| formula | space group | method | result |
|---|---|---|---|
| Al8Ta | I4/mmm | optPBE-vdW | density of states N(E) averaged over approximately EF ± 0.2 eV 0.584 states/eV per atom |
| Ca2Si3O8 | C2/m | r2SCAN meta-GGA | theoretical energy band gap 5.09 eV |